KYIn2Bi2 (space group Pmm2), at 3 GPa / PBE / lattice constant a 3.364 Å / lattice constant b 5.026 Å / lattice constant c 10.35 Å / density 7.356 g/cm³ / mean distance to the nearest neighbour 3.147 Å / mean distance from the Bi site to its first shell of neighbours 3.258 Å
AgSe (space group F4̄3m, no. 216) / PBEsol / lattice constant a 5.842 Å / density 6.226 g/cm³ / mean distance to the nearest neighbour 2.529 Å
Zr₂LaCsO₆ (space group Amm2, no. 38), -3% uniaxial strain along [010] / PBE / lattice constant a 8.469 Å / lattice constant b 5.763 Å / lattice constant c 6.044 Å / density 6.196 g/cm³ / mean distance to the nearest neighbour 2.203 Å / shortest distance from Cs to its first shell of neighbours 2.881 Å
CrCS (space group Pmn2₁, no. 31), +0.8% biaxial strain in the (001) plane / PBEsol / lattice constant a 2.913 Å / lattice constant b 5.265 Å / lattice constant c 4.254 Å / density 4.891 g/cm³ / mean distance to the nearest neighbour 1.803 Å / shortest distance from S to its first shell of neighbours 1.719 Å
SnGaCuAg₅ (space group Pmm2, no. 25) / PBE / lattice constant a 4.678 Å / lattice constant b 5.956 Å / lattice constant c 5.087 Å / density 9.270 g/cm³ / mean distance to the nearest neighbour 2.841 Å / shortest distance from Ag to its first shell of neighbours 2.808 Å
Mn₄CdS₅ (space group R3̄m, no. 166) / PBEsol / lattice constant a 3.551 Å / lattice constant c 44.28 Å / density 5.075 g/cm³ / mean distance to the nearest neighbour 2.501 Å / shortest distance from Mn to its first shell of neighbours 2.463 Å / longest distance from Mn to its first shell of neighbours 2.496 Å
3C-silicon carbide (space group F4̄3m, no. 216), -2% biaxial strain in the (111) plane / PBE / lattice constant a 4.326 Å / density 3.291 g/cm³ / mean distance to the nearest neighbour 1.867 Å / shortest distance from C to its first shell of neighbours 1.867 Å / longest distance from C to its first shell of neighbours 1.891 Å / strain normal to the (111) plane 0.414 %; vs measured: unstrained SiC (3C, F-43m): density = 3.2 g/cm³ (300 K); unstrained SiC (β (cubic), F-43m): a = 4.36 Å
rubidium tellurite (space group C2/m, no. 12) / PBEsol / lattice constant a 11.62 Å / lattice constant b 6.441 Å / lattice constant c 7.454 Å / density 4.149 g/cm³ / mean distance to the nearest neighbour 2.208 Å / β of the conventional cell 96.23 °
Pb3HfNb2O9 (space group Cmmm), +1% biaxial strain in the (001) plane / r2SCAN / lattice constant a 5.837 Å / lattice constant b 17.45 Å / lattice constant c 4.052 Å / density 9.089 g/cm³ / mean distance to the nearest neighbour 2.204 Å / shortest distance from Nb to its first shell of neighbours 2.022 Å
ordered In₀.₇₅Ga₀.₂₅Se₀.₆₂₅S₀.₃₇₅ (space group P3m1, no. 156), +1.5% uniaxial strain along [1-100] / PBE+D3(BJ) / lattice constant a 3.948 Å / lattice constant c 32.35 Å / density 5.064 g/cm³ / mean distance to the nearest neighbour 2.572 Å / shortest distance from Ga to its first shell of neighbours 2.522 Å / longest distance from Ga to its first shell of neighbours 2.631 Å
ordered Ta₀.₅Nb₀.₅O₂ (space group P4̄2₁m, no. 113) / PBE / lattice constant a 4.962 Å / lattice constant c 5.833 Å / density 7.812 g/cm³ / mean distance to the nearest neighbour 2.028 Å
InGaO₃ (space group C2/m, no. 12) / PBEsol / lattice constant a 11.23 Å / lattice constant b 3.147 Å / lattice constant c 6.745 Å / density 6.687 g/cm³ / mean distance to the nearest neighbour 1.971 Å / β of the conventional cell 104.4 °
Bi₄CoFeTb₁₂ (space group Pm, no. 6) / PBE / lattice constant a 8.422 Å / lattice constant b 4.131 Å / lattice constant c 14.60 Å / β of the conventional cell 90.20 °
MoCr₂O₉ (space group P4/mmm, no. 123) / PBEsol / lattice constant a 3.671 Å / lattice constant c 10.91 Å / density 3.884 g/cm³ / mean distance to the nearest neighbour 1.812 Å / shortest distance from Mo to its first shell of neighbours 1.835 Å / longest distance from Mo to its first shell of neighbours 1.896 Å
GeSb2SeTe3 (space group Imm2) / PBEsol / lattice constant a 5.891 Å / lattice constant b 5.997 Å / lattice constant c 11.91 Å / density 6.138 g/cm³ / mean distance to the nearest neighbour 2.780 Å
ZnCd₂N₂ (space group I4/mmm, no. 139), -0.75% uniaxial strain along [110] / PBEsol / lattice constant a 3.373 Å / lattice constant c 12.70 Å / density 7.314 g/cm³ / mean distance to the nearest neighbour 2.057 Å / shortest distance from Zn to its first shell of neighbours 1.839 Å / longest distance from Zn to its first shell of neighbours 1.839 Å
ScNb2Ni2O9 (space group Cmc21) / PBE+U / lattice constant a 25.18 Å / lattice constant b 5.186 Å / lattice constant c 5.431 Å
stannite CoCu₂SiS₄ / PBE (remark: not the ground state) / lattice constant a 5.208 Å / lattice constant c 10.51 Å / density 3.988 g/cm³ / mean distance to the nearest neighbour 2.220 Å; vs measured: a = 5.27, c = 10.327 Å (stannite, 300 K), density = 3.9764 g/cm³ (tetragonal, calculated from X-ray cell)
Al₃Cu₃MoNb (space group Pm, no. 6) / PBE / lattice constant a 7.688 Å / lattice constant b 3.866 Å / lattice constant c 7.831 Å / density 6.570 g/cm³ / mean distance to the nearest neighbour 2.645 Å / β of the conventional cell 90.38 °
Pd₃CoSi₄ (space group Pm, no. 6) / PBEsol / lattice constant a 5.468 Å / lattice constant b 3.341 Å / lattice constant c 6.002 Å / density 7.430 g/cm³ / mean distance to the nearest neighbour 2.352 Å / β of the conventional cell 90.34 °
SnHfZn₂O₆ (space group P2₁/c, no. 14), -1.5% biaxial strain in the (010) plane / PBEsol / lattice constant a 5.227 Å / lattice constant b 5.418 Å / lattice constant c 9.292 Å / density 7.978 g/cm³ / mean distance to the nearest neighbour 2.015 Å / shortest distance from Sn to its first shell of neighbours 2.041 Å
GeSb2Te4 (space group I-4m2) / PBEsol / lattice constant a 6.016 Å / lattice constant c 11.89 Å / density 6.379 g/cm³ / mean distance to the nearest neighbour 2.969 Å; vs measured: GeSb2Te4 (stable, layered, R-3m): density = 6.467 g/cm³ (calculated from lattice parameters)
SnZrSe₄, 2D sheet / PBE / lattice constant a 3.782 Å / lattice constant b 6.767 Å / mean distance to the nearest neighbour 2.712 Å / height between the outermost atoms 3.202 Å
NaAg4Br5 (space group C2/m), +0.8% biaxial strain in the (001) plane / PBE / lattice constant a 13.84 Å / lattice constant b 4.210 Å / lattice constant c 10.09 Å / density 5.558 g/cm³ / mean distance to the nearest neighbour 2.901 Å / shortest distance from Ag to its first shell of neighbours 2.874 Å